Computed values

Calculations on the reaction Ta(NH)F3* → TaNF3* + H* on N-terminated ε-TaN(10-11) with harmonic transition-state theory on RPBE//rev-vdW-DF2 yield a log10(k_1/s⁻¹), forward step, T = 200 °C of 1.7, a log10(k_1/s⁻¹), forward step, T = 300 °C of 3.7, a log10(k_1/s⁻¹), forward step, T = 400 °C of 5.1 and a log10 of the reverse rate constant in s⁻¹ at 300 °C, per site at unit coverages of -1.1.

With r2SCAN, we obtain for a Ga atom (bonded to 4 O; 3.74 Å from the defect) at interstitial H (charge -1; as a hydroxyl; nearest metals In at 2.6 Å, Ga at 2.6 Å, In at 2.6 Å, Ga at 2.9 Å and Ga at 3.3 Å) in amorphous In-Ga-Zn oxide (In:Ga:Zn = 1:2:1) (remark: not checked against measurements; a learned potential made the glass; metals trap two of the electrons, and in HSE06 such forms are almost never as stable as charge +1; includes a lasting rearrangement of the glass; without the cell's charged background, about 0.2 eV higher per unit of positive charge; with the core hole its sign may differ) an initial-state ΔBE(Ga 1s) vs. the Ga mean in the defect-free film of -0.06 eV and an initial-state chemical shift of the Ga 1s XPS binding energy from the same atom's defect-free value of 0.07 eV.

Calculations on the gas-phase reaction CH3OH → CH2OH + H with a collision-limit estimate on CCSD(T)//PBE0-D3(BJ) with Lindemann falloff (remark: not checked against measurements) yield a log10 of the upper limit to the rate constant in s⁻¹ at 300 °C in 100 Pa of N₂ of -21.7.

With PBEsol, we obtain for Sr₃Ti₂O₇ in the Ruddlesden-Popper structure ((001)-oriented film under -1% biaxial strain, space group I4/mmm, axes of the ideal Ruddlesden-Popper cell with a ≤ b) (remark: not checked against measurements) an a of 3.847 angstrom, a b lattice parameter of 3.847 angstrom, a cell length c of 20.359 angstrom, a volume per formula unit of 150.69 Å3 and an average bond angle at anions shared by neighboring octahedra of 178.6 °.